1. CoSi on ZnS(110): r²SCAN interfacial energy σ 2.12 J/m²
2. Be on InP(110): r²SCAN interfacial energy σ 1.65 J/m²
3. La on GaP(110): r²SCAN interfacial energy σ -3.41 J/m²
4. Re on Si(111): r²SCAN interfacial energy σ 0.977 J/m²
5. ScGe on Si(001): r²SCAN interfacial energy σ -0.120 J/m²
6. AuGa₂ on GaP(001): r²SCAN interfacial energy σ 1.18 J/m²
7. Ag on InAs(001): r²SCAN interfacial energy σ 0.715 J/m²
8. TiSi₂ on BeTe(110): r²SCAN interfacial energy σ 1.20 J/m²
9. WC on InAs(110): r²SCAN interfacial energy σ 2.29 J/m²
10. Tb on Cd₂SeTe(001): r²SCAN interfacial energy σ -2.81 J/m²
11. ZrSi₂ on Si(110): r²SCAN interfacial energy σ 1.32 J/m²
12. Ru on BeTe(001): r²SCAN interfacial energy σ 1.72 J/m²
13. TaC on ZnTe(110): r²SCAN interfacial energy σ 1.49 J/m²
14. WC on In₂AsP(110): r²SCAN interfacial energy σ 2.15 J/m²
15. Na on InAs(001): r²SCAN interfacial energy σ -0.736 J/m²
16. Pt₂Ge on InAlP₂(001): r²SCAN interfacial energy σ 0.416 J/m²
17. Sc₃Si₅ on Si(001): r²SCAN interfacial energy σ 0.934 J/m²
18. Li on Si(001): r²SCAN interfacial energy σ -0.246 J/m²
19. WSi₂ on InAs(110): r²SCAN interfacial energy σ 1.98 J/m²
20. Ti₅Ge₃ on In₂AsP(001): r²SCAN interfacial energy σ 0.0924 J/m²
21. Rh on InGaAs₂(110): r²SCAN interfacial energy σ -0.137 J/m²
22. Ru2Si on GaP(110): r²SCAN interfacial energy σ 0.780 J/m²
23. Ti3SiC2 on In2AsP(110): r²SCAN interfacial energy σ -0.653 J/m²
24. WC on BeTe(110): r²SCAN interfacial energy σ 2.57 J/m²
25. Sn on AlGaAs2(001): r²SCAN interfacial energy σ 0.451 J/m²
26. NiGa on In₂AsP(110): r²SCAN interfacial energy σ 0.920 J/m²
27. WSi2 on InGaAs2(110): r²SCAN interfacial energy σ 1.90 J/m²
28. NbSi₂ on Ge(110): r²SCAN interfacial energy σ 1.28 J/m²
29. MoSi₂ on BeTe(001): r²SCAN interfacial energy σ 2.32 J/m²
30. Re on SiGe(110): r²SCAN interfacial energy σ 1.07 J/m²
31. NbB₂ on AlSb(001): r²SCAN interfacial energy σ 1.50 J/m²
32. Zr₅Si₃ on ZnS(110): r²SCAN interfacial energy σ -0.386 J/m²